Calculated properties

Si0.5Ge0.5(100)-(2×1), with one H on each dimer atom, after adsorbing 6.5 O per nm², removal of one surface atom as SiO(g), 1.23 nm² cell
functional: r²SCAN+rVV10
remark: not checked against measurements; a rebuilt layer, which a real surface needn't reach; an upper bound; one random arrangement of the alloy
minimum removal energy over the sites sampled, any ligands coming from the surface: 4.24 eV

GaAs (110) surface, bare before adsorption, with 3.0 × 10¹⁴ Cl atoms/cm² adsorbed, removal of one surface atom as GaCl(g), 1.35 nm² cell
functional: r²SCAN+rVV10
remark: not checked against measurements; a rebuilt layer, which a real surface needn't reach; an upper bound
minimum removal energy over the sites sampled, any ligands coming from the surface: 3.11 eV

Si(100)-(2×1):H (one H on each dimer atom) with 3.4 H per nm² replaced by I, removal of one surface atom as SiI(g), 1.18 nm² cell
functional: HSE06//r²SCAN+rVV10
remark: not checked against measurements; an upper bound
minimum removal energy over the sites sampled, any ligands coming from the surface: 6.19 eV

α-Al2O3(0001) (initially bare) after replacement of 2.9 O/nm² with 2 Br per O, removal of one surface atom as AlBr3(g), 1.37 nm² cell
functional: HSE06//r²SCAN+rVV10
remark: not checked against measurements; a rebuilt layer, which a real surface needn't reach; an upper bound
minimum removal energy over the sites sampled, any ligands coming from the surface: 4.81 eV

bixbyite-type In2O3(111) prehydroxylated with 3.4 OH/nm² in bridge sites, after uptake of 4.5 HCl/nm², removal of one surface atom as InCl3(g), 1.78 nm² cell
functional: rev-vdW-DF2//r²SCAN+rVV10
remark: not checked against measurements; a rebuilt layer, which a real surface needn't reach; an upper bound
minimum removal energy over the sites sampled, any ligands coming from the surface: 3.08 eV

AlN(10-10), with one OH on each top Al and one H on each top N, after adsorbing 2.2 HF per nm², removal of one surface atom as NH3(g), 0.93 nm² cell
functional: r²SCAN+rVV10
remark: not checked against measurements; a rebuilt layer, which a real surface needn't reach; an upper bound; the starting surface has a lower form
minimum removal energy over the sites sampled, any ligands coming from the surface: 0.37 eV

rearranged hydroxyl-terminated (OH) hexagonal La2O3(0001) slab after HF adsorption at 3.3 molecules nm⁻², removal of one surface atom as H2O(g), 1.20 nm² cell
functional: rev-vdW-DF2//r²SCAN+rVV10
remark: not checked against measurements; a rebuilt layer, which a real surface needn't reach; an upper bound
minimum removal energy over the sites sampled, any ligands coming from the surface: 1.16 eV

clean Mo(100) surface after uptake of 20.2 Cl atoms/nm², removal of one surface atom as MoCl5(g), 0.79 nm² cell
functional: rev-vdW-DF2//r²SCAN+rVV10
remark: not checked against measurements; a rebuilt layer, which a real surface needn't reach; an upper bound; its electronic state is in doubt; r2SCAN+rVV10's magnetism here may be an artefact
minimum removal energy over the sites sampled, any ligands coming from the surface: 2.63 eV

clean Al(111) surface after uptake of 3.6 O atoms/nm², removal of one surface atom as Al(g), 0.83 nm² cell
functional: r²SCAN+rVV10
remark: not checked against measurements; an upper bound
minimum removal energy over the sites sampled, any ligands coming from the surface: 4.91 eV

α-cristobalite SiO2(101) with 4.9 single silanols per nm², after replacing 3.7 OH per nm² by F, removal of one surface atom as SiF4(g), 1.63 nm² cell
functional: HSE06//r²SCAN+rVV10
remark: not checked against measurements; an upper bound
minimum removal energy over the sites sampled, any ligands coming from the surface: 11.35 eV

initially clean amorphous HfO2 after adsorption of 2.5 HCl/nm², removal of one surface atom as H2O(g), 1.20 nm² cell
functional: RPBE//r²SCAN+rVV10
remark: not checked against measurements; a rebuilt layer, which a real surface needn't reach; an upper bound; one patch of a glass that a learned potential made
minimum removal energy over the sites sampled, any ligands coming from the surface: 0.67 eV

initially bare W(110), after adsorbing 28.3 O per nm², removal of one surface atom as WO2(g), 0.85 nm² cell
functional: rev-vdW-DF2//r²SCAN+rVV10
remark: not checked against measurements; a rebuilt layer, which a real surface needn't reach; an upper bound
minimum removal energy over the sites sampled, any ligands coming from the surface: 7.40 eV

wurtzite ZnO(0001), hydroxylated at 5.6 bridging OH per nm², with F substituted for 3.7 OH per nm², removal of one surface atom as ZnF2(g), 1.08 nm² cell
functional: rev-vdW-DF2//r²SCAN+rVV10
remark: not checked against measurements; an upper bound; the polar slab has an unscreened field
minimum removal energy over the sites sampled, any ligands coming from the surface: 3.63 eV

initially bare Cu(110), after adsorbing 8.4 F per nm², removal of one surface atom as CuF2(g), 0.72 nm² cell
functional: r²SCAN+rVV10
remark: not checked against measurements; an upper bound
minimum removal energy over the sites sampled, any ligands coming from the surface: 3.87 eV

GaN (0001) face bearing H2O on one in four first-layer Ga atoms and OH on all the others, once it has adsorbed 3.8 HF/nm², removal of one surface atom as NH3(g), 1.05 nm² cell
functional: r²SCAN+rVV10
remark: not checked against measurements; a rebuilt layer, which a real surface needn't reach; an upper bound; the polar slab has an unscreened field; the starting surface has a lower form
minimum removal energy over the sites sampled, any ligands coming from the surface: 1.49 eV

rearranged form of bare β-Ga2O3(010), after adsorbing 2.9 HBr per nm², removal of one surface atom as H2O(g), 1.37 nm² cell
functional: RPBE//r²SCAN+rVV10
remark: not checked against measurements; an upper bound
minimum removal energy over the sites sampled, any ligands coming from the surface: 1.46 eV

initially bare InP(110) surface at HBr coverage of 2.0 nm⁻², removal of one surface atom as InBr3(g), 1.47 nm² cell
functional: RPBE//r²SCAN+rVV10
remark: not checked against measurements; an upper bound
minimum removal energy over the sites sampled, any ligands coming from the surface: 2.19 eV

HBr-covered Ge(100), 6.3 molecules/nm² adsorbed on the clean p(2×2) buckled-dimer reconstruction, removal of one surface atom as GeBr4(g), 1.28 nm² cell
functional: rev-vdW-DF2//r²SCAN+rVV10
remark: not checked against measurements; a rebuilt layer, which a real surface needn't reach; an upper bound
minimum removal energy over the sites sampled, any ligands coming from the surface: 3.31 eV

NiAl (110) surface, bare before adsorption, with 26.0 × 10¹⁴ O atoms/cm² adsorbed, removal of one surface atom as AlO(g), 0.92 nm² cell
functional: rev-vdW-DF2//r²SCAN+rVV10
remark: not checked against measurements; a rebuilt layer, which a real surface needn't reach; an upper bound; its electronic state is in doubt
minimum removal energy over the sites sampled, any ligands coming from the surface: 9.12 eV

initially bare RuAl(110), after adsorbing 12.0 Br per nm², removal of one surface atom as RuBr(g), 1.00 nm² cell
functional: r²SCAN+rVV10
remark: not checked against measurements; a rebuilt layer, which a real surface needn't reach; an upper bound; r2SCAN+rVV10's magnetism here may be an artefact
minimum removal energy over the sites sampled, any ligands coming from the surface: 6.56 eV

(010)-oriented NiSi (Pnma axes, b shortest) with 14.2 bromine atoms per square nanometer adsorbed on its previously bare surface, removal of one surface atom as Ni(g), 1.13 nm² cell
functional: rev-vdW-DF2//r²SCAN+rVV10
remark: not checked against measurements; a rebuilt layer, which a real surface needn't reach; an upper bound; the starting surface has a lower form
minimum removal energy over the sites sampled, any ligands coming from the surface: 5.21 eV

rearranged form of bare β-Si3N4(0001), after replacing 2.0 N per nm² by 3 F each, removal of one surface atom as SiF4(g), 1.50 nm² cell
functional: RPBE//r²SCAN+rVV10
remark: not checked against measurements; a rebuilt layer, which a real surface needn't reach; an upper bound
minimum removal energy over the sites sampled, any ligands coming from the surface: 8.86 eV

hydroxylated monoclinic ZrO2(-111), with 4.5 bridging OH per nm², after replacing 3.0 OH per nm² by F, removal of one surface atom as ZrF4(g), 1.33 nm² cell
functional: rev-vdW-DF2//r²SCAN+rVV10
remark: not checked against measurements; an upper bound
minimum removal energy over the sites sampled, any ligands coming from the surface: 5.80 eV

clean Pt(111) surface after uptake of 5.0 I atoms/nm², removal of one surface atom as PtI2(g), 0.80 nm² cell
functional: r²SCAN+rVV10
remark: not checked against measurements; an upper bound
minimum removal energy over the sites sampled, any ligands coming from the surface: 6.40 eV

initially bare Ru(0001), after adsorbing 4.0 Cl per nm², removal of one surface atom as RuCl3(g), 0.76 nm² cell
functional: rev-vdW-DF2//r²SCAN+rVV10
remark: not checked against measurements; an upper bound
minimum removal energy over the sites sampled, any ligands coming from the surface: 9.35 eV

O-covered diamond(100) at 7.9 O atoms/nm², starting from the clean (2×1) symmetric-dimer surface, removal of one surface atom as C(g), 1.01 nm² cell
functional: HSE06//r²SCAN+rVV10
remark: not checked against measurements; a rebuilt layer, which a real surface needn't reach; an upper bound; r2SCAN+rVV10's magnetism here may be an artefact
minimum removal energy over the sites sampled, any ligands coming from the surface: 11.55 eV

clean Rh(100) surface after uptake of 3.5 O atoms/nm², removal of one surface atom as Rh(g), 1.15 nm² cell
functional: rev-vdW-DF2//r²SCAN+rVV10
remark: not checked against measurements; an upper bound
minimum removal energy over the sites sampled, any ligands coming from the surface: 6.54 eV

initially clean rutile TiO2(110) with 7.8 adsorbed HCl molecules per nm², removal of one surface atom as TiCl4(g), 1.15 nm² cell
functional: HSE06//r²SCAN+rVV10
remark: not checked against measurements; a rebuilt layer, which a real surface needn't reach; an upper bound; sensitive to the slab's thickness
minimum removal energy over the sites sampled, any ligands coming from the surface: 0.12 eV

initially clean amorphous InGaZnO4 after adsorption of 3.4 HBr/nm², removal of one surface atom as ZnBr2(g), 1.16 nm² cell
functional: HSE06//r²SCAN+rVV10
remark: not checked against measurements; a rebuilt layer, which a real surface needn't reach; an upper bound; one patch of a glass that a learned potential made
minimum removal energy over the sites sampled, any ligands coming from the surface: 3.22 eV

initially bare MgO(100) surface at HF coverage of 11.4 nm⁻², removal of one surface atom as H2O(g), 1.41 nm² cell
functional: HSE06//r²SCAN+rVV10
remark: not checked against measurements; a rebuilt layer, which a real surface needn't reach; an upper bound
minimum removal energy over the sites sampled, any ligands coming from the surface: 3.64 eV

1L MoS2, oxygen-for-sulfur substitution, 2.9 atoms/nm², removal of one surface atom as SO2(g), 1.40 nm² cell
functional: RPBE//r²SCAN+rVV10
remark: not checked against measurements; an upper bound
minimum removal energy over the sites sampled, any ligands coming from the surface: 6.76 eV